Simulation summary

Task: estimate the HSE result for Hf2ZrTiO8 (#111).
Answer: theoretical widest gap near the Fermi level 5.167 eV and theoretical gap between filled and empty levels 5.167 eV

Task: estimate the DD-r2SCANH result for neutral antisite Cd on the Zn sublattice (site 2 of 2) in Mg3CdZn2Se6 (#8) (calculated in a cell of 36 atoms).
Answer: theoretical widest gap near the Fermi level 3.264 eV and theoretical gap between filled and empty levels 3.264 eV

Task: estimate the HSE result for a neutral Ca-on-Sn antisite in K2CaSnO4 (P2/m) (32-atom cell).
Answer: theoretical widest gap near the Fermi level 3.150 eV, theoretical gap between filled and empty levels 0.689 eV, net spin moment of the cell 2 μB and largest spin moment on one atom 0.800 μB

Task: estimate the SOGGA result for a neutral vacancy on the Al sublattice (site 1 of 2) in Al2TaNbO8 (#5) (calculated in a cell of 24 atoms).
Answer: theoretical widest gap near the Fermi level 2.398 eV and theoretical gap between filled and empty levels 0.000 eV